DFT results

crystal  symmetry  system  functional  remark  density of states within about 0.4 eV of the Fermi level [states/eV per atom]
ZrTaAlC  P-3m1  neutral Al interstitial, 32-atom cell  DFT (PBE)  -  0.371
Mo2 Nb1 S3 Se5 W1  Pm  -  PBE+D3(BJ)  doubtful  0.265